Simulation summary

r2SCAN gives orthorhombic yttrium molybdate (Pbcn, orthorhombic) an energy above the hull (EAH) of 8 meV atom⁻¹, a cohesion energy of 6.20 eV atom⁻¹ and a density of 3.08 g/cm3. When Y2Mo3O12 (tetragonal, P-421m) is measured, the density is 4.79 g/cm³. r2SCAN predicts that tetragonal HfPt4Cu3 (I4/mmm, tetragonal) has a Hf 5d electron count per atom (filled states) of 2.9, a DOS-weighted average of E − EF over occupied Hf 5d states of -3.88 eV, a Pt 5d electron count per atom (filled states) of 9.0, a DOS-weighted average of E − EF over occupied Pt 5d states of -3.53 eV, a Cu 3d electron count per atom (filled states) of 9.7 and a DOS-weighted average of E − EF over occupied Cu 3d states of -2.59 eV. HSE06 gives Cs3RbCu2F9 (P-3m1) a calculated Eg (direct) of 0.90 eV. r2SCAN gives rhombohedral Sc4Ru2RhIn (R-3m, rhombohedral) a bulk modulus B of 128 GPa.